An O atom (bonded to 2 Ga and 2 Zn; to 2 Ga and 1 Zn without the defect; 3.93 Å from the defect) at interstitial H (charge +1; as a hydroxyl; nearest metals Ga at 2.4 Å, Ga at 2.4 Å, Zn at 2.5 Å, Zn at 2.6 Å and Zn at 2.9 Å) in Ga-Zn-O in the amorphous phase (Ga:Zn at. ratio 1:1) was studied in HSE06 on r²SCAN geometries (remark: such values missed their lab check; a learned potential made the glass), where its quadrupole coupling C_Q of ¹⁷O equals 2.66 MHz.
Within r²SCAN with semicore states, an O atom (bonded to 1 In, 1 Ga and 1 Zn at 1.88 to 2.07 Å) in amorphous In-Ga-Zn oxide (In:Ga:Zn = 1:2:1) (defect-free, quenched sample 7) (remark: such values missed their lab check; a learned potential made the glass) is found to have a quadrupole coupling C_Q of ¹⁷O of 5.82 MHz.